With HSE06, we obtain for ScOsO₄ [P2/c, #13] a computed least direct gap of 2.45 eV. With PBEsol, we obtain for the (131) surface of Ba₂Fe₃IrAs₄ [C222, #21] (nonmagnetic calculation) a surface energy of 1.11 J/m2. With r²SCAN+rVV10, we obtain for TiVO₄(NO₃) [Pcca, #54] a density of 2.76 g/cm³, an energy above competing phases of 29 meV/atom and a cohesive energy of 5.41 eV/atom. Calculations on Ti₂Cr₂AlC₃ MAX phase with PBEsol yield a volume of 10.4 Å³/atom. Calculations on InNbTe₃ [Amm2, #38] with r²SCAN+rVV10 (remark: the magnetic order is undecided) yield a magnetic moment of 0.01 μB/atom. Calculations on ZnSn₂SiO₅ [P1, #1] with r²SCAN+rVV10 yield a formation energy of -1.98 eV/atom. Calculations on Hf₂Zn [I4/mmm, #139] with r²SCAN yield a magnetic moment of 0.00 μB/atom. With r²SCAN, we obtain for Ba₃Rh₈O₁₆ [P4̄m2, #115] a volume of 13.9 Å³/atom. With GW (G0W0@r²SCAN), we obtain for Ca₉SiSb₂N₂ [P3̄m1, #164] (start: r²SCAN) a computed band gap of 0.90 eV. With r²SCAN, we obtain for Cu₅Si₂S [P4₂/m, #84] a formation energy of 0.05 eV/atom. With r²SCAN+U, we obtain for BaMnTaO₅ [Pnma, #62] a largest atomic moment of 3.26 μB, a magnetisation of 0.00 T and a lead of parallel spins over the best other order of -24 meV per magnetic atom. With r²SCAN, we obtain for HfTa₂W₄ [R3̄m, #166] (nonmagnetic calculation) a formation energy of -0.03 eV/atom. With r²SCAN, we obtain for the (12-1) surface of Mn2Fe5 [P-1] a work function of 4.55 eV. Calculations on the (100) surface of V4AlC4 [I4/m] with PBEsol yield a work function of 4.32 eV. Calculations on AgBiTeSe [F4̄3m, #216] with HSE06 yield a computed least direct gap of 1.50 eV. Calculations on ScAlB₂O₆ [C2/c, #15] with r²SCAN yield a bulk modulus of 233 GPa. Calculations on AuAlSi₂ [P4/nmm, #129] with r²SCAN yield a magnetic moment of 0.00 μB/atom. Calculations on Hg2MnF6 [P-1] with r²SCAN+U+rVV10 yield a density of 7.35 g/cm³ and an energy above competing phases of 48 meV/atom. With r²SCAN, we obtain for CrFe₃Al₈ [P4₂/mnm, #136] a bulk modulus of 120 GPa. Calculations on Y₄FeTaO₁₀ [Pmc2₁, #26] with r²SCAN+U yield a density of 5.90 g/cm³, an energy above competing phases of 250 meV/atom and a states at Fermi level of 0.10 per eV per atom. Calculations on Ti₆CrFe₅N₂ [P4mm, #99] with r²SCAN yield a formation energy of -0.63 eV/atom. Calculations on Co₂MnSiO₆ [R3, #146] with r²SCAN+U yield a magnetic moment of 0.30 μB/atom. Calculations on Ti4Cr2Ge5 [Ibam] (u: 5.9, double counting: fixed, bands: pbesol, kelvin: 600) with PBEsol+DMFT at 600 K with U = 5.9 eV and a fixed double counting yield a magnetic ions' share of the states at the poorer edge of the gap by DMFT, taken as 0 if there is no gap or a wide band sets it of 0.00 %. With r²SCAN, we obtain for CaPtOF₂ [Pmmm, #47] (remark: the magnetic order is undecided) a largest atomic moment of 0.11 μB, a magnetisation of 0.01 T, a size of the spin polarisation at Fermi level of 30 % and a lead of parallel spins over the best other order of 4 meV per magnetic atom.